Calculated properties

Formula	System	Method	Remark	Oxygen–silicon bond length [Å]	d(O–Hf_ads) [Å]
(101) surface of α-cristobalite SiO2 with a single-silanol density of 4.9 nm⁻²	surface O atom (bonded to Si, and to Hf of the adsorbate; 0.3 Å below the adsorbate-free surface's top heavy atom) beside the adsorbed product of the step O-Hf(OMe)3* + H2S → O-Hf(OMe)2(SH)* + MeOH (earlier: Hf(OMe)4 monomer binds at O-H and loses OMe as MeOH), at a coverage of 0.61/nm²	r2SCAN+rVV10	the product may have lower forms	1.60	1.95